the gas-phase reaction BH2F → BH2 + F was studied in ωB97M(2)//PBE0-D3(BJ) (remark: not checked against measurements), where its bond dissociation enthalpy at 298 K equals 705.6 kJ/mol.

Within ωB97M-V//PBE0-D3(BJ), the gas-phase reaction TeH(OMe) → TeH + OMe (remark: not checked against measurements; spin-orbit coupling is treated only roughly) is found to have a bond dissociation enthalpy at 298 K of 191.1 kJ/mol, a Gibbs energy of reaction at 298 K and 1 bar of 151 kJ/mol, a Gibbs energy of reaction at 500 K and 1 bar of 123 kJ/mol and a Gibbs energy of reaction at 700 K and 1 bar of 96 kJ/mol.

Within CCSD(T)//PBE0-D3(BJ), the gas-phase reaction BI2 → BI + I (remark: not checked against measurements) is found to have a bond dissociation enthalpy at 298 K of 196.1 kJ/mol.

the gas-phase reaction RhCp(CO)(PH3) → RhCp(CO) + PH3 was studied in ωB97M-V//PBE0-D3(BJ) (remark: not checked against measurements; a ground state's spin is unsure), where its bond dissociation enthalpy at 298 K equals 188.9 kJ/mol, its Gibbs energy of reaction at 298 K and 1 bar equals 143 kJ/mol, its Gibbs energy of reaction at 500 K and 1 bar equals 110 kJ/mol and its Gibbs energy of reaction at 700 K and 1 bar equals 79 kJ/mol.

Within PBE0-D3(BJ), the gas-phase reaction SbH2(OH) → SbH2 + OH (remark: not checked against measurements) is found to have a bond dissociation enthalpy at 298 K of 308.8 kJ/mol and a reaction entropy at 298 K and 1 bar of 144 J/(mol K).

the gas-phase reaction ScH3 → ScH2 + H was studied in PBE0-D3(BJ) (remark: not checked against measurements), where its bond dissociation enthalpy at 298 K equals 279.0 kJ/mol and its reaction entropy at 298 K and 1 bar equals 110 J/(mol K).

the gas-phase reaction SiCl2(NCMe) → SiCl2 + MeCN (NCMe: acetonitrile) was studied in ωB97M-V//PBE0-D3(BJ) (remark: not checked against measurements), where its bond dissociation enthalpy at 298 K equals 36.9 kJ/mol, its Gibbs energy of reaction at 298 K and 1 bar equals -3 kJ/mol, its Gibbs energy of reaction at 500 K and 1 bar equals -33 kJ/mol and its Gibbs energy of reaction at 700 K and 1 bar equals -62 kJ/mol.

the gas-phase reaction ZnCl2(CO) → ZnCl2 + CO was studied in ωB97M(2)//PBE0-D3(BJ) (remark: not checked against measurements), where its bond dissociation enthalpy at 298 K equals 15.3 kJ/mol.